DFT results

TM run on orthorhombic Hf4CN (space group Cmmm) finished: theoretical band gap = 0.00 eV
r2SCAN meta-GGA run on rhombohedral CaTiH4 (space group R-3m), cell parameters taken from SrTiH4 finished: theoretical band gap = 0.00 eV
r2SCAN meta-GGA run on orthorhombic TaNiP (space group Pnma) finished: theoretical band gap = 0.00 eV
HSE06+D3(BJ) run on orthorhombic C6H6O7 (space group P212121), pressure: 2 GPa finished: theoretical band gap = 6.18 eV